Simulation summary

r2SCAN+rVV10 predicts that the reaction O-H* + InMe3 → O-InMe2* + CH4 (first ligand exchange) on α-quartz SiO2(0001) with 9.7 geminal silanols per nm² (1.44 nm² cell) has a zero-point correction to the activation barrier (from the adsorbed state) of -0.08 eV, a zero-point correction to the transition-state energy (relative to the separated reactants) of -0.05 eV, a zero-point correction to the adsorption energy before reaction of 0.03 eV and a zero-point correction to the reaction energy (from the separated reactants to the separated products) of 0.02 eV.
LAK on r2SCAN geometries gives an O atom (bonded to 1 Ga and 3 Zn; 3.64 Å from the defect) at interstitial H (charge -1; as a hydroxyl; nearest metals Zn at 2.3 Å, In at 2.6 Å, Ga at 2.8 Å, In at 2.9 Å and Zn at 3.0 Å) in amorphous In-Ga-Zn oxide (In:Ga:Zn = 5:1:3) (remark: such values missed their lab check; a learned potential made the glass; it may ionize in a larger cell; metals trap two of the electrons, and in HSE06 such forms are almost never as stable as charge +1) a quadrupole coupling C_Q of ¹⁷O of -2.19 MHz.
RPBE//r2SCAN+rVV10 predicts that the reaction HF(g) → F(surface) + 1/2 H2(g) on slab of W(110) with preadsorbed O (0.50 ML, 2×1 pattern, threefold hollow positions) and 21.2 F atoms subsequently adsorbed per nm² (1.13 nm² cell) (remark: r2SCAN+rVV10 missed its lab check; a rebuilt layer, which a real surface needn't reach) has a mean reaction energy (from zero up to this coverage) of -0.30 eV.
r2SCAN+rVV10 predicts that the reaction C2H5* + H* → C2H6(g) (recombinative desorption) at two neighbouring top atoms (N-C2H5 and N-H) on otherwise H-covered GaN(000-1) (H on three top atoms in four, 1.05 nm² cell) (remark: this method missed its lab check on barriers; a spin crossing wasn't calculated) has an overall barrier (largest rise from any state to a later one, desorption included) of 3.83 eV.